Calculated properties

TiHCl3 surface species on an Al3Ti(110) slab with aluminum termination
functional: RPBE//rev-vdW-DF2
remark: the same calculation in rev-vdW-DF2 missed its lab check
formation energy w.r.t. Ti(s) + HCl(g) + H2(g): -4.75 eV

a regular Si-Si bond with added H near the interface of SiO2 on Si(001) (model 3), 1.6 Å into the Si from interface 1
functional: HSE06
remark: one site in one model; the passivant doesn't stay bonded at the defect; the defect moves or rebonds away from this site; not checked against measurements
H binding energy referenced to an interstitial site 8.3 Å inside the Si (Fermi level at the center of the Si bandgap, positive if favorable): 0.94 eV
binding energy with respect to the hydrogen interstitial 8.3 Å deep in the silicon (positive when bound) for a Fermi level at the silicon conduction band edge: 0.87 eV

step in which adsorbed NH3 and adsorbed Cl react to give adsorbed NH2 and adsorbed HCl on Co/Si-terminated CoSi(100)
functional: harmonic transition-state theory on r²SCAN+rVV10//rev-vdW-DF2
remark: the same calculation in rev-vdW-DF2 missed its lab check on barriers; the slab's lower magnetic state isn't used
log10 of the forward rate constant in site⁻¹ s⁻¹ at 200 °C and unit coverages: 1.3
log10 of the forward rate constant in site⁻¹ s⁻¹ at 300 °C and unit coverages: 3.2
log10 of the forward rate constant in site⁻¹ s⁻¹ at 400 °C and unit coverages: 4.6

cubic cobalt disilicide (Fm-3m, cubic), random distribution of interstitial oxygen, 12.1 per 100 lattice sites, atoms at rest, averaged over directions
functional: r²SCAN + Kubo-Greenwood on PBEsol geometries
remark: not checked against measurements
ρ_0: 197 micro-ohm cm
concentration-normalised residual resistivity of the defects: 16 μΩ cm per % of sites

amorphous Ta2O5 surface bearing 4.7 OH groups per nm², reaction O-H* + Mo(NtBu)2(NMe2)2 → O-Mo(NtBu)2(NMe2)* + HNMe2 (Mo(NtBu)2(NMe2)2 = bis(tert-butylimido)bis(dimethylamido)molybdenum), 1.27 nm² cell, gas at 10 Pa
functional: transition-state theory on rev-vdW-DF2//r²SCAN+rVV10
remark: this method missed its lab check on sticking probabilities; a lower, reacted state exists; an upper limit; crowded by its periodic images; no saddle was found; one patch of a glass that a learned potential made; the slab has a lower form
log10(r_net / s⁻¹) per site at 150 °C, competing reactions neglected: 4.2
log10(r_net / s⁻¹) per site at 250 °C, competing reactions neglected: 4.1
log10(r_net / s⁻¹) per site at 350 °C, competing reactions neglected: 4.1
log10(r_net / s⁻¹) per site at 450 °C, competing reactions neglected: 4.0

Al(EtCp)Cl2 adsorbed on Al/Co-terminated CoAl(110)
functional: detailed balance with unit sticking on r²SCAN+rVV10//rev-vdW-DF2
remark: the same calculation in rev-vdW-DF2 missed its lab check on binding energies; the slab's lower magnetic state isn't used
log10 of the thermal desorption rate constant k_des in s⁻¹ at 200 °C: -19.8
log10 of the thermal desorption rate constant k_des in s⁻¹ at 300 °C: -13.0
log10 of the thermal desorption rate constant k_des in s⁻¹ at 400 °C: -8.2

bare W(110) vs. amorphous Si3N4 (4.3 nm⁻² NH2, 4.3 nm⁻² NH), initial uptake of Mo(CO)6 after the inhibitor 1-hexyne (100 Pa; a layer with a one-molecule gap in each cell wherever it stays), precursor at 10 Pa
functional: transition-state theory on r²SCAN+rVV10 (no better than guessing on published processes)
remark: this method missed its lab check on sticking probabilities; first steps on ideal surfaces, not a film's selectivity; one patch of a glass that a learned potential made; the slab has a lower form; this approach missed its lab check on selectivity; uptake on W(110) is rough
log10[uptake rate on W(110) / uptake rate on Si3N4] at 150 °C: -11.4
log10[uptake rate on W(110) / uptake rate on Si3N4] at 250 °C: -9.7
log10[uptake rate on W(110) / uptake rate on Si3N4] at 350 °C: -8.5

amorphous SiO2 surface bearing 4.1 OH groups per nm², reaction O-H* + Hf(OiPr)4 → O-Hf(OiPr)3* + iPrOH (Hf(OiPr)4 = tetraisopropoxohafnium) at a full inhibitor layer of bis(dimethylamino)dimethylsilane (bound by SiMe2(NMe2)2 + H* → SiC4H12N* + C2H7N; 2.1 per nm²), less one molecule per cell,, 1.45 nm² cell
functional: HSE06-D3(BJ)//r²SCAN+rVV10
remark: not checked against measurements; one patch of a glass that a learned potential made; the reference layer relaxed to a lower form; the slab has a lower form
reaction energy from the separated reactants to the adsorbed products: -1.85 eV

one Re atom on a free-standing octahedral (1T) HfS2 monolayer missing one S atom from the upper face and a nearest S atom from the lower face, where it lands
functional: r²SCAN+rVV10
net atomic charge of Re from Bader analysis: -0.71 e
nearest-neighbour Re–S distance: 2.37 Å
nearest-neighbour Re–Hf distance: 2.63 Å

aqueous-phase Si–C scission by HF in the Si(OH)3-C(SiH3)3 cluster model of SiC or SiCO, 3 further explicit waters, etchant at 1 mol/L, associative path
functional: r²SCAN-D4/SMD//B3LYP-D4
remark: this method missed its lab check; the change with temperature is unreliable; rough, as its top isn't a saddle
log10 of the per-bond transition state theory rate in s⁻¹ at 80 °C in 1 M etchant: -2.2

unsupported (100) nanosheet comprising 8 cationic layers of t-Hf0.5Zr0.5O2 (P42/nmc), indexed on a 3.6 × 3.6 × 5.2 Å cell, Hf and Zr in alternate planes, with 3 × (O replaced by NH) on each face per 37 Å² cell
functional: r²SCAN+rVV10
remark: not checked against measurements; it may have no barrier to the lower form; only metastable
surface stress f_xx (x along the 5.18 Å cell edge, tensile > 0): -0.08 N/m
surface stress component perpendicular to the 5.18 Å axis (positive in tension): 7.19 N/m
magnitude of the shear component of the surface stress along the 5.18 Å axis: 0.06 N/m

reaction hfac* → CHC(CF3)O* + CF3CO* on Rh(111), hfac: hexafluoroacetylacetonate
functional: r²SCAN+rVV10//rev-vdW-DF2
remark: not checked against measurements; the slab's lower magnetic state isn't used
reaction energy at infinite separation of the adsorbed species: -0.02 eV